scission of SiFI3* into SiFI2* and I* on the (100) face of the δ phase of Ni2Si terminated by Ni (axes b < a < c)
functional: harmonic transition-state theory on r²SCAN+rVV10//rev-vdW-DF2
remark: the same calculation in rev-vdW-DF2 missed its lab check on barriers
log10 of the rate constant of the forward reaction in s⁻¹ at 200 °C: 10.2
log10 of the rate constant of the forward reaction in s⁻¹ at 300 °C: 10.8
log10 of the rate constant of the forward reaction in s⁻¹ at 400 °C: 11.1
log₁₀(k_−1/s⁻¹), reverse step, per site with θ = 1 for each reacting adsorbate, T = 300 °C: -9.3
log10 of the fraction of gas-phase collisions with the surface that lead to reaction at 300 °C: 0.0

H-transfer step from adsorbed NHNH to the Mo(110) surface, NHNH* → NHN* + H*
functional: harmonic transition-state theory on RPBE//rev-vdW-DF2
log10 of the rate constant of the forward reaction in s⁻¹ at 200 °C: 2.6
log10 of the rate constant of the forward reaction in s⁻¹ at 300 °C: 4.5
log10 of the rate constant of the forward reaction in s⁻¹ at 400 °C: 5.9
log₁₀(k_−1/s⁻¹), reverse step, per site with θ = 1 for each reacting adsorbate, T = 300 °C: -0.8
log10 of the fraction of gas-phase collisions with the surface that lead to reaction at 300 °C: 0.0

surface reaction IrF_ad → Ir_ad + F_ad on O/Ir(211) (O precoverage 11.0 atoms nm⁻²), cell cross-section 1.09 nm^2
functional: harmonic transition-state theory on r²SCAN+rVV10//rev-vdW-DF2
remark: the same calculation in rev-vdW-DF2 missed its lab check on clean surfaces' barriers; the layer rearranges into a higher form than its reference, and a lower one may exist; the barrier may be too high, as the path starts above the reactants' lowest state; the search may have missed a lower arrangement of the layer
log10 of the rate constant of the forward reaction in s⁻¹ at 200 °C: 7.2
log10 of the rate constant of the forward reaction in s⁻¹ at 300 °C: 8.0
log10 of the rate constant of the forward reaction in s⁻¹ at 400 °C: 8.6

reaction Ti(CH3CH(CH3)O)(NH3)* → Ti(CH3CH(CH3)OH)(NH2)* on N/Ti-terminated TiN(100)
functional: harmonic transition-state theory on r²SCAN+rVV10//rev-vdW-DF2
remark: the same calculation in rev-vdW-DF2 missed its lab check on barriers; a reactant or product has no intact minimum
log10 of the rate constant of the forward reaction in s⁻¹ at 200 °C: 1.2
log10 of the rate constant of the forward reaction in s⁻¹ at 300 °C: 3.1
log10 of the rate constant of the forward reaction in s⁻¹ at 400 °C: 4.4

reaction Al(dmap)(CH3)* → Al(dmap)* + CH3* on Al-terminated θ-CuAl2(001), dmap: 1-dimethylamino-2-propoxide
functional: harmonic transition-state theory on rev-vdW-DF2
remark: this method missed its lab check on barriers
log10 of the rate constant of the forward reaction in s⁻¹ at 200 °C: 6.8
log10 of the rate constant of the forward reaction in s⁻¹ at 300 °C: 7.7
log10 of the rate constant of the forward reaction in s⁻¹ at 400 °C: 8.4
log₁₀(k_−1/s⁻¹), reverse step, per site with θ = 1 for each reacting adsorbate, T = 300 °C: 9.4

Ti(CH3)Cl* -> Ti(CH3)* + Cl* on γ-TiAl(110) with Al termination
functional: harmonic transition-state theory on optB88-vdW//rev-vdW-DF2
remark: the same calculation in rev-vdW-DF2 missed its lab check on barriers
log10 of the rate constant of the forward reaction in s⁻¹ at 200 °C: 2.6
log10 of the rate constant of the forward reaction in s⁻¹ at 300 °C: 4.4
log10 of the rate constant of the forward reaction in s⁻¹ at 400 °C: 5.6
log₁₀(k_−1/s⁻¹), reverse step, per site with θ = 1 for each reacting adsorbate, T = 300 °C: 12.3

reaction Ru(C6H6)(chd)* → Ru(C6H6)* + chd* on Ru(0001) precovered with 10.1 H per nm², 1.59 nm² cell, chd: 1,3-cyclohexadiene
functional: harmonic transition-state theory on r²SCAN+rVV10//rev-vdW-DF2
remark: the same calculation in rev-vdW-DF2 missed its lab check on clean surfaces' barriers; the search may have missed a lower arrangement of the layer; only an estimate, as no saddle converged; may be too fast, as any rise to the separated fragments isn't counted
log10 of the rate constant of the forward reaction in s⁻¹ at 200 °C: -45.9
log10 of the rate constant of the forward reaction in s⁻¹ at 300 °C: -35.4
log10 of the rate constant of the forward reaction in s⁻¹ at 400 °C: -28.0
log₁₀ of the reaction probability per gas-surface collision at 300 °C, without blocking by the layer: -37.0

reaction RhCp(CO)2* → Rh(cyclo[CCHCHCHCH])(CO)2* + H* on Rh(111) precovered with 10.2 O per nm², cell cross-section 1.57 nm^2
functional: harmonic transition-state theory on RPBE//rev-vdW-DF2
remark: may be too fast, as any rise to the separated fragments isn't counted; the reactant is unbound in this method, so this means little
log10 of the rate constant of the forward reaction in s⁻¹ at 200 °C: -7.0
log10 of the rate constant of the forward reaction in s⁻¹ at 300 °C: -3.6
log10 of the rate constant of the forward reaction in s⁻¹ at 400 °C: -1.1

the reaction CCHCC* → CHC* + C2* on Al/Ir-terminated IrAl(110)
functional: harmonic transition-state theory on RPBE//rev-vdW-DF2
log10 of the rate constant of the forward reaction in s⁻¹ at 200 °C: -0.2
log10 of the rate constant of the forward reaction in s⁻¹ at 300 °C: 2.0
log10 of the rate constant of the forward reaction in s⁻¹ at 400 °C: 3.6
log₁₀(k_−1/s⁻¹), reverse step, per site with θ = 1 for each reacting adsorbate, T = 300 °C: 2.1

RhCl(CO)2* + AlI2* → Rh(CO)2* + AlClI2* on RhAl(110) (Al/Rh termination)
functional: harmonic transition-state theory on RPBE//rev-vdW-DF2
remark: a pose with a barely broken bond is lower; close to its periodic image, so may depend on the cell's size
common logarithm of the rate constant of the forward reaction in s⁻¹ per site, at 200 °C and unit coverages: 8.7
common logarithm of the rate constant of the forward reaction in s⁻¹ per site, at 300 °C and unit coverages: 9.5
common logarithm of the rate constant of the forward reaction in s⁻¹ per site, at 400 °C and unit coverages: 10.1
log₁₀(k_−1/s⁻¹), reverse step, per site with θ = 1 for each reacting adsorbate, T = 300 °C: 2.6

the reaction CH2CH* → CH2C* + H* on Si-terminated C49-TiSi2(021) (axes a < c < b)
functional: harmonic transition-state theory on RPBE//rev-vdW-DF2
log10 of the rate constant of the forward reaction in s⁻¹ at 200 °C: 5.4
log10 of the rate constant of the forward reaction in s⁻¹ at 300 °C: 6.7
log10 of the rate constant of the forward reaction in s⁻¹ at 400 °C: 7.6
log₁₀(k_−1/s⁻¹), reverse step, per site with θ = 1 for each reacting adsorbate, T = 300 °C: 8.0

reaction Me-amd* → CH3NC(CH2)NCH3* + H* on Si-terminated NiSi2(111), Me-amd: N,N'-dimethylacetamidinate
functional: harmonic transition-state theory on optB88-vdW//rev-vdW-DF2
remark: the same calculation in rev-vdW-DF2 missed its lab check on barriers
log10 of the rate constant of the forward reaction in s⁻¹ at 200 °C: 3.8
log10 of the rate constant of the forward reaction in s⁻¹ at 300 °C: 5.3
log10 of the rate constant of the forward reaction in s⁻¹ at 400 °C: 6.4
log₁₀(k_−1/s⁻¹), reverse step, per site with θ = 1 for each reacting adsorbate, T = 300 °C: 6.5